## Al-terminated L12 Al3Sc(100) with one adsorbed N atom per cell, 134 Å² surface cell
PBEsol + Boltzmann transport results
remark: the same calculation in r2SCAN missed its lab check on pure metals
1 - p (0 for a specular surface): 0.539
resistivity size-effect coefficient per surface, Δρ × t, thick-film limit: 14.33 μΩ cm nm
σd (diffuse scattering, per defect): 69.4 Å²
Δ(ρd) at 1 defect/nm², relative to the clean surface: 18.48 μΩ cm nm

## amorphous SiO2 on rutile SnO2(101), O atom (bonded to 1 Si at 1.63 Å and 1 Sn at 1.94 Å with an angle of 114°; at the interface) in a stack
PBEsol ΔSCF on HSE06 geometries results
remark: atoms' shifts narrowly missed their lab check; one small model of the interface
core-level O 1s binding-energy shift (relative to the mean line inside the rutile SnO2): 0.90 eV
initial-state part of the O 1s shift (relative to the mean line inside the rutile SnO2): 0.22 eV
final-state (screening) part of the O 1s shift (relative to the mean line inside the rutile SnO2): 0.68 eV

## pristine Cu2O(111), ordered monolayer of the carboxylic acid C3H6O2 (R-COOH → RCOO* + H*, R = ethyl, H* on a surface anion), 4.84 molecules per nm², 3 per cell
rev-vdW-DF2 results
remark: this kind of calculation missed its lab check; a non-stoichiometric surface may be more stable; not every molecule is bonded to the surface; protons moved, so the layer isn't quite the equation's product; includes a rearrangement of the surface
d_SAM (top uncoated-surface atom to top adsorbate atom, excl. H): 4.4 angstrom

## OH/H2O-terminated GaN(0001) (3:1, one adsorbate on each top Ga atom), adsorbed product of the step O-H* + SiMe3(NMe2) → O-SiMe3* + HNMe2, coverage 0.95 per nm²
r2SCAN on r2SCAN+rVV10 geometries results
remark: the slab has an unscreened polarization field; the surface is metastable, as it has a lower form; the product may have lower forms
change in the vacuum energy level from the adsorbate-free to the adsorbate-covered surface: -0.08 eV

## a-In–Ga–Zn–O with cation ratio In:Ga:Zn = 2:1:1, O atom (neighbours In at 2.15 Å (which has 5 O), In at 2.17 Å (6 O), In at 2.18 Å (6 O), In at 2.45 Å (6 O)), defect-free, quenched sample 4
HSE06 ΔSCF on r2SCAN geometries results
remark: not checked against measurements; a learned potential made the glass
ΔBE(O 1s) relative to the O mean in the defect-free film: -0.56 eV

## pair of neutral B and Br atoms in vacuum, lowest electronic state found, head-on collision, by centre-of-mass energy
scalar-relativistic r2SCAN results
remark: not checked against measurements
r_min at 1 eV: 1.377 angstrom
r_min at 3 eV: 1.325 angstrom
r_min at 10 eV: 1.205 angstrom
r_min at 30 eV: 1.030 angstrom
r_min at 100 eV: 0.780 angstrom
r_min at 300 eV: 0.551 angstrom

## bimolecular surface reaction of IrCl(CO)3 and AlH2 adsorbates to Ir(CO)3 and AlH2Cl adsorbates on the (111) face of iridium
rev-vdW-DF2 results
dTS(Ir-Cl), breaking bond: 3.18 angstrom
Cl···Al distance in the TS geometry (bond making): 3.11 angstrom
abs(ν_imag) at the TS, rigid slab: 76 cm^-1
net QTAIM charge on the adsorbate in the transition state: 0.63 e
ZPE correction to the forward barrier: 0.00 eV

## Si-alloyed polar Pca2₁ HfO2 with Si on 6.25% of cation sites, (001) film at 0% biaxial strain, one quasi-random Hf30Si2O64 cell, lowest unconstrained path found for polarization reversal in 32 formula units
r²SCAN results
remark: not checked against measurements; the path passes a structure below both polar states
switching barrier Eb: 6.9 meV per formula unit